Relaxed structures from a DFT study of the P vacancy at the In core of the perfect 60° dislocation in InP (F-43m)

They can include metastable forms and reference structures, such as a clean host or a free molecule. Learned potentials proposed many of the starting structures, and made any amorphous part.

The defect in the dipole's cell (In288P287, charge -1), relaxed in r2SCAN:
575
Lattice="19.6787 -20.5315 -0.9592 23.5939 20.5315 0.4259 0 0 16.707" pbc="T T T"
P 24.014 -3.784 -0.063
In 19.074 -2.963 -0.064
In 26.432 -2.875 -0.054
P 16.73 -3.872 0.042
P 21.744 -7.222 0.122
P 29.102 -7.159 0.138
In 24.153 -6.35 0.088
P 31.617 -3.574 0.14
P 21.483 -17.52 0.208
In 23.945 -16.643 0.202
P 24.121 -14.074 0.222
In 26.57 -13.238 0.227
P 26.641 -10.648 0.191
In 21.781 -9.786 0.197
In 29.076 -9.778 0.213
In 16.914 -6.411 0.208
In 31.532 -6.22 0.203
P 11.422 -0.629 0.24
In 16.735 -16.68 0.257
P 16.918 -14.124 0.332
In 19.316 -13.228 0.258
P 19.379 -10.669 0.258
In 14.614 -9.85 0.397
P 14.558 -7.318 0.409
In 34.197 -2.871 0.419
P 12.236 -10.721 0.535
In 12.069 -3.082 0.454
In 9.83 -6.615 0.641
P 42.095 -0.45 0.575
P 34.779 -0.351 0.593
In 37.293 0.44 0.574
P 7.414 -7.329 0.766
P 9.809 -4.126 0.801
P 37.923 2.946 0.756
In 5.356 -2.924 0.932
In 33.377 4.041 0.943
In 35.827 7.29 0.89
P 33.415 6.553 1.003
P 6.025 -0.435 1.141
In 1.279 0.478 1.102
P 31.023 3.182 1.112
In 31.015 10.684 1.105
In 8.562 0.389 1.167
P 9.199 2.906 1.196
In 28.653 7.354 1.172
P 28.616 9.883 1.209
In 11.788 3.61 1.282
P 11.764 6.259 1.258
P 26.288 6.477 1.327
In 14.183 7.21 1.324
P 14.206 9.826 1.26
P 21.481 9.823 1.346
In 16.642 10.676 1.327
In 23.877 10.711 1.311
P 16.726 13.26 1.324
P 23.948 13.268 1.347
In 26.343 14.166 1.3
P 16.857 2.957 1.448
In 26.418 3.936 1.379
P 19.111 6.394 1.387
In 21.514 7.259 1.375
In 19.17 14.101 1.366
P 19.393 16.663 1.428
P 26.542 16.715 1.394
In 21.846 17.557 1.434
P 14.933 -0.55 1.473
P 24.094 2.981 1.482
In 19.266 3.827 1.476
In 17.279 0.407 1.635
P 22.224 -0.434 1.719
In 24.609 0.455 1.679
P 29.29 -0.454 1.797
P 20.316 -3.828 2.041
In 22.704 -2.961 1.995
P 27.704 -3.792 2.076
In 15.513 -3 2.112
In 31.343 0.873 2.113
P 25.381 -7.229 2.192
In 20.505 -6.38 2.203
In 27.804 -6.36 2.213
In 30.147 -2.87 2.166
P 17.883 -17.561 2.335
In 20.308 -16.65 2.297
P 20.498 -14.091 2.34
In 22.918 -13.22 2.31
P 22.984 -10.653 2.288
P 30.271 -10.713 2.316
In 25.407 -9.801 2.273
P 18.124 -7.261 2.295
P 32.74 -7.165 2.313
In 15.784 -13.23 2.436
In 18.187 -9.81 2.352
P 15.805 -10.69 2.473
In 13.366 -6.477 2.511
In 35.208 -6.381 2.45
P 13.231 -3.955 2.521
P 35.399 -3.804 2.499
In 11.045 -9.91 2.639
In 37.901 -2.983 2.562
P 38.472 -0.46 2.646
P 11.019 -7.401 2.712
In 40.939 0.443 2.654
In 33.978 0.676 2.832
In 6.289 -6.434 2.873
In 8.781 -3.171 2.919
In 36.903 3.919 2.869
P 6.377 -3.898 3
P 34.517 3.158 3.008
P 36.993 6.448 2.964
In 32.241 7.371 3.108
P 2.42 -0.412 3.186
In 4.894 0.474 3.222
P 5.454 3.006 3.248
In 29.875 4.068 3.198
P 32.214 9.887 3.18
P 9.524 -0.727 3.288
In 7.97 3.805 3.278
P 8.089 6.392 3.28
P 29.845 6.577 3.264
In 10.558 7.196 3.331
In 13.003 10.745 3.335
In 27.443 10.737 3.311
In 13.566 0.26 3.439
P 13.133 2.843 3.393
P 15.446 6.369 3.429
In 25.096 7.318 3.414
P 17.859 9.812 3.42
P 25.057 9.864 3.4
In 20.278 10.674 3.435
P 27.482 13.277 3.374
In 22.776 14.13 3.442
P 27.613 3.015 3.461
In 15.554 3.781 3.506
P 22.725 6.409 3.47
In 17.87 7.235 3.466
P 20.363 13.24 3.451
P 23.003 16.687 3.515
In 25.424 17.602 3.494
P 20.51 2.972 3.588
In 22.887 3.851 3.555
P 18.566 -0.449 3.764
In 20.945 0.432 3.77
In 28.064 0.496 3.802
P 25.746 -0.464 3.855
P 23.948 -3.836 4.12
In 19.073 -2.966 4.11
In 26.362 -2.976 4.12
P 16.728 -3.871 4.218
P 21.717 -7.245 4.302
P 29.094 -7.186 4.318
In 24.124 -6.395 4.269
P 31.594 -3.583 4.293
P 21.479 -17.519 4.38
In 16.771 -16.675 4.444
In 23.942 -16.648 4.377
P 24.117 -14.08 4.398
In 19.326 -13.232 4.439
In 26.567 -13.249 4.406
P 19.373 -10.675 4.438
P 26.635 -10.662 4.369
In 21.773 -9.805 4.377
In 29.073 -9.797 4.395
In 16.916 -6.41 4.383
In 31.525 -6.229 4.378
P 11.423 -0.627 4.419
P 16.931 -14.12 4.513
In 14.62 -9.842 4.574
P 14.559 -7.312 4.586
In 12.071 -3.08 4.633
In 34.209 -2.897 4.583
P 12.241 -10.708 4.713
P 42.092 -0.442 4.736
In 9.831 -6.613 4.82
In 37.44 0.438 4.783
P 7.414 -7.324 4.945
P 34.981 -0.416 4.857
P 37.968 2.96 4.944
P 9.81 -4.124 4.979
In 5.356 -2.925 5.108
In 33.424 4.067 5.121
In 35.841 7.306 5.068
P 33.426 6.576 5.183
P 6.02 -0.435 5.318
In 8.559 0.387 5.343
In 1.278 0.479 5.272
P 31.059 3.213 5.275
In 31.014 10.69 5.286
P 9.196 2.904 5.372
P 11.762 6.257 5.433
In 28.642 7.371 5.365
P 14.206 9.821 5.436
P 28.612 9.896 5.392
In 11.785 3.608 5.457
In 26.434 3.891 5.539
P 26.294 6.44 5.489
In 14.181 7.206 5.5
P 21.481 9.823 5.523
In 16.642 10.672 5.502
In 23.875 10.719 5.493
P 16.729 13.255 5.499
P 23.947 13.274 5.526
In 19.172 14.103 5.541
In 26.346 14.163 5.477
P 16.857 2.955 5.628
P 19.109 6.391 5.565
In 21.512 7.259 5.555
P 19.401 16.667 5.603
P 26.542 16.714 5.571
In 21.852 17.563 5.61
P 14.939 -0.549 5.654
P 24.094 2.97 5.658
In 19.264 3.825 5.66
In 17.287 0.406 5.817
P 22.157 -0.459 5.913
P 29.317 -0.417 5.913
In 24.516 0.436 5.905
P 20.294 -3.842 6.223
In 22.678 -2.982 6.184
In 31.404 0.88 6.191
P 27.688 -3.796 6.252
In 15.517 -3 6.291
In 30.128 -2.885 6.305
P 25.377 -7.236 6.371
In 20.493 -6.392 6.385
In 27.801 -6.371 6.388
P 17.905 -17.558 6.525
In 20.324 -16.649 6.481
P 20.504 -14.091 6.523
In 22.922 -13.222 6.49
P 22.984 -10.657 6.468
P 30.27 -10.724 6.497
In 18.184 -9.815 6.531
In 25.408 -9.809 6.452
P 18.114 -7.268 6.474
P 32.736 -7.175 6.485
In 15.787 -13.231 6.614
In 35.207 -6.396 6.626
P 15.802 -10.692 6.652
In 13.369 -6.475 6.69
P 13.234 -3.954 6.699
P 35.401 -3.821 6.672
In 37.909 -2.991 6.739
In 11.047 -9.906 6.819
In 40.993 0.443 6.849
P 11.021 -7.397 6.891
P 38.551 -0.481 6.86
In 34.027 0.678 6.988
In 36.917 3.92 7.049
In 6.289 -6.435 7.054
In 8.779 -3.172 7.097
P 36.996 6.449 7.141
P 6.375 -3.898 7.179
P 34.527 3.163 7.192
In 32.244 7.378 7.29
P 2.409 -0.406 7.364
In 4.886 0.474 7.399
P 5.449 3.005 7.426
In 29.896 4.065 7.384
P 29.85 6.575 7.439
P 32.215 9.893 7.359
P 9.523 -0.727 7.465
In 7.967 3.801 7.455
P 8.087 6.387 7.46
In 10.556 7.187 7.511
In 13.002 10.737 7.51
In 27.442 10.736 7.498
In 13.565 0.259 7.616
P 13.13 2.842 7.57
P 27.625 3.025 7.632
P 15.445 6.366 7.605
P 22.727 6.405 7.646
In 17.868 7.234 7.643
In 25.102 7.302 7.577
P 17.858 9.811 7.596
P 25.06 9.853 7.57
In 20.276 10.677 7.61
P 20.362 13.244 7.627
P 27.482 13.276 7.555
In 22.775 14.137 7.62
In 15.551 3.778 7.684
In 22.898 3.848 7.739
P 23.003 16.693 7.693
In 25.425 17.605 7.67
P 20.518 2.971 7.77
In 28.063 0.512 7.938
P 25.751 -0.462 8.027
P 18.568 -0.449 7.959
In 20.948 0.431 7.987
P 23.946 -3.836 8.3
In 19.072 -2.967 8.297
In 26.359 -2.975 8.307
In 24.123 -6.395 8.448
P 16.728 -3.873 8.4
P 31.592 -3.581 8.438
P 26.635 -10.663 8.549
P 21.716 -7.246 8.481
P 29.093 -7.187 8.494
In 31.524 -6.23 8.545
P 21.482 -17.52 8.568
In 16.772 -16.675 8.625
In 23.945 -16.648 8.56
P 24.118 -14.081 8.58
In 19.324 -13.233 8.618
In 26.568 -13.25 8.585
P 19.371 -10.677 8.617
In 21.771 -9.806 8.556
In 29.074 -9.798 8.573
In 16.915 -6.412 8.566
P 11.422 -0.629 8.595
P 16.929 -14.121 8.694
In 14.618 -9.845 8.753
P 14.558 -7.314 8.765
In 12.07 -3.082 8.81
In 34.212 -2.906 8.75
P 12.24 -10.713 8.891
P 42.097 -0.444 8.948
In 9.831 -6.616 8.999
P 35.005 -0.434 9.011
In 37.457 0.433 8.959
P 7.414 -7.328 9.124
P 37.97 2.957 9.125
P 9.809 -4.126 9.157
In 35.838 7.301 9.244
In 5.354 -2.923 9.286
In 33.406 4.058 9.305
P 33.423 6.568 9.361
P 6.018 -0.433 9.493
In 8.557 0.388 9.52
In 1.281 0.479 9.464
P 31.042 3.214 9.471
In 31.015 10.684 9.468
P 9.194 2.904 9.55
In 11.784 3.608 9.636
P 11.761 6.256 9.614
In 28.653 7.35 9.554
P 14.207 9.816 9.611
P 28.617 9.88 9.574
In 26.45 3.909 9.718
P 19.108 6.393 9.741
P 26.296 6.451 9.661
In 14.181 7.203 9.677
In 21.512 7.26 9.729
P 21.48 9.824 9.697
In 16.643 10.669 9.68
In 23.874 10.716 9.662
P 16.731 13.252 9.677
P 23.946 13.272 9.699
In 19.173 14.101 9.72
In 26.343 14.168 9.654
P 26.54 16.718 9.748
P 14.933 -0.552 9.832
P 16.855 2.955 9.805
P 24.115 2.971 9.836
In 19.264 3.826 9.837
P 19.403 16.664 9.785
In 21.853 17.563 9.791
P 29.289 -0.437 10.024
In 17.278 0.406 10.001
P 22.23 -0.434 10.113
In 24.617 0.451 10.135
In 31.391 0.838 10.29
P 20.314 -3.831 10.406
P 27.692 -3.795 10.429
In 22.701 -2.964 10.375
In 30.129 -2.879 10.443
P 25.379 -7.23 10.549
In 15.512 -3.003 10.47
P 22.984 -10.654 10.646
In 25.407 -9.803 10.629
P 32.744 -7.178 10.649
In 20.502 -6.383 10.567
In 27.802 -6.365 10.563
P 17.891 -17.562 10.712
In 20.315 -16.651 10.663
P 20.5 -14.092 10.703
In 22.92 -13.22 10.669
P 30.27 -10.715 10.679
In 18.183 -9.814 10.711
P 18.121 -7.266 10.654
In 15.776 -13.237 10.793
P 15.8 -10.696 10.83
In 35.211 -6.392 10.803
P 35.406 -3.818 10.845
In 13.365 -6.481 10.868
P 13.231 -3.959 10.878
In 37.906 -2.988 10.916
In 11.043 -9.916 10.998
In 40.955 0.441 11.046
P 11.019 -7.406 11.07
P 38.496 -0.471 11.077
In 33.989 0.645 11.108
In 6.287 -6.433 11.229
In 36.893 3.909 11.225
In 8.779 -3.171 11.274
P 36.984 6.437 11.32
P 6.375 -3.897 11.355
P 34.509 3.127 11.361
P 2.418 -0.41 11.548
In 32.24 7.361 11.471
P 32.215 9.877 11.54
P 9.521 -0.727 11.64
In 4.893 0.475 11.58
P 5.453 3.006 11.607
In 7.97 3.805 11.635
In 29.893 4.026 11.624
P 8.089 6.392 11.64
P 29.855 6.545 11.633
P 13.131 2.843 11.747
In 10.557 7.194 11.69
In 25.099 7.311 11.75
P 25.057 9.86 11.742
In 13.005 10.737 11.683
In 27.441 10.739 11.669
P 27.48 13.279 11.729
In 13.562 0.26 11.793
P 27.612 3.016 11.8
P 15.445 6.369 11.784
P 22.727 6.408 11.818
In 17.869 7.235 11.82
P 17.858 9.812 11.776
In 20.277 10.675 11.788
P 20.362 13.241 11.806
In 22.776 14.13 11.797
In 25.423 17.604 11.849
P 20.519 2.973 11.941
In 15.551 3.781 11.861
In 22.9 3.85 11.909
P 23.002 16.687 11.873
P 18.573 -0.448 12.131
In 20.955 0.433 12.156
In 28.347 0.551 12.231
P 25.946 -0.379 12.251
P 24.003 -3.794 12.484
In 19.072 -2.967 12.473
In 26.422 -2.903 12.498
In 24.149 -6.357 12.629
P 16.727 -3.879 12.576
P 31.632 -3.603 12.557
P 21.484 -17.52 12.744
In 23.946 -16.643 12.737
P 26.638 -10.649 12.726
In 21.78 -9.789 12.734
P 21.74 -7.226 12.66
P 29.099 -7.163 12.672
In 16.908 -6.42 12.742
In 31.535 -6.239 12.712
In 16.745 -16.681 12.808
P 24.121 -14.074 12.757
In 19.319 -13.23 12.797
In 26.569 -13.239 12.764
P 19.378 -10.671 12.795
In 29.073 -9.78 12.755
P 11.42 -0.629 12.772
P 16.921 -14.126 12.871
In 14.598 -9.869 12.93
P 14.551 -7.333 12.942
In 34.206 -2.889 12.911
In 12.069 -3.081 12.986
P 12.219 -10.756 13.067
P 42.096 -0.45 13.121
In 9.829 -6.614 13.175
P 34.838 -0.394 13.226
In 37.335 0.434 13.165
P 7.413 -7.325 13.299
P 9.808 -4.125 13.333
P 37.933 2.945 13.306
In 35.788 7.247 13.422
In 5.355 -2.924 13.462
In 33.327 3.932 13.48
P 33.374 6.466 13.534
In 1.28 0.479 13.64
In 31.014 10.689 13.641
P 6.023 -0.435 13.672
In 8.561 0.389 13.697
P 9.198 2.905 13.727
P 30.985 2.932 13.662
In 28.65 7.367 13.724
P 28.614 9.893 13.746
In 11.786 3.61 13.812
P 11.764 6.259 13.79
P 26.292 6.468 13.83
P 14.205 9.824 13.791
In 23.877 10.711 13.841
In 26.343 14.165 13.83
In 26.442 3.925 13.882
P 19.111 6.394 13.917
In 14.182 7.209 13.855
In 21.515 7.26 13.904
P 21.481 9.823 13.875
In 16.642 10.675 13.858
P 16.727 13.257 13.859
P 23.947 13.268 13.877
In 19.171 14.101 13.898
P 26.541 16.715 13.925
P 14.934 -0.551 14.006
P 16.858 2.957 13.98
P 24.109 2.976 14.003
In 19.267 3.828 14.01
P 19.395 16.663 13.965
In 21.847 17.557 13.97
In 17.279 0.407 14.171
P 22.239 -0.429 14.27
In 24.628 0.454 14.285
In 30.528 0.377 14.369
In 22.706 -2.957 14.541
P 20.318 -3.829 14.578
P 27.861 -3.601 14.607
In 15.512 -3.002 14.644
In 30.396 -2.743 14.631
P 25.444 -7.155 14.724
In 20.501 -6.382 14.738
In 27.877 -6.234 14.74
In 20.316 -16.644 14.835
In 22.93 -13.198 14.844
P 23.01 -10.625 14.821
In 25.436 -9.748 14.805
P 18.12 -7.271 14.828
P 32.735 -7.161 14.838
P 17.892 -17.563 14.879
P 20.51 -14.082 14.876
P 30.274 -10.714 14.851
In 18.172 -9.822 14.884
In 15.745 -13.261 14.964
P 15.789 -10.715 15.005
In 13.365 -6.481 15.041
In 35.204 -6.375 14.982
P 35.376 -3.8 15.031
P 13.231 -3.959 15.052
In 37.885 -2.992 15.094
In 11.042 -9.918 15.169
P 11.019 -7.408 15.242
P 38.483 -0.475 15.226
In 40.944 0.44 15.208
In 33.512 0.587 15.234
In 6.287 -6.433 15.405
In 8.778 -3.171 15.45
In 36.802 3.85 15.394
P 6.375 -3.897 15.532
P 34.399 3.017 15.549
P 36.949 6.391 15.493
In 32.235 7.356 15.634
P 2.42 -0.412 15.721
In 29.872 4.004 15.706
P 32.214 9.873 15.708
P 9.523 -0.727 15.817
In 4.894 0.474 15.755
P 5.455 3.006 15.781
In 7.971 3.805 15.81
P 8.091 6.392 15.814
P 29.855 6.532 15.783
In 27.44 10.741 15.846
P 13.132 2.843 15.923
In 10.559 7.195 15.865
In 25.104 7.302 15.933
P 25.059 9.854 15.923
In 13.005 10.75 15.864
P 27.48 13.279 15.906
In 13.563 0.26 15.968
P 27.559 3.097 16.004
In 15.552 3.782 16.035
P 15.446 6.37 15.96
P 22.728 6.41 15.996
In 17.87 7.236 15.996
P 17.858 9.813 15.952
In 20.278 10.674 15.964
P 20.362 13.24 15.983
In 22.776 14.128 15.973
P 23.004 16.684 16.048
In 25.424 17.602 16.025
P 20.521 2.976 16.116
In 22.903 3.853 16.076
In 28.376 0.624 16.197
P 18.572 -0.445 16.299
In 20.953 0.435 16.311
P 25.976 -0.348 16.369
